DFT results

When an O atom (bonded to 2 In and 1 Ga; 2.35 Å from the defect) at an O vacancy holding one H (charge -1; as H on metal; the missing O was bonded to 1 In and 2 Ga; nearest metals Ga at 1.8 Å, In at 2.4 Å, Ga at 2.8 Å, In at 3.4 Å and Ga at 3.5 Å) in amorphous In-Ga-Zn oxide (In:Ga:Zn = 3:2:1) is calculated with r2SCAN meta-GGA (remark: such values missed their lab check; a learned potential made the glass; it may ionize in a larger cell; metals trap two of the electrons, and in HSE06 such forms are almost never as stable as charge +1), the quadrupole coupling C_Q of ¹⁷O is 5.87 MHz and the field-gradient asymmetry η is 0.42.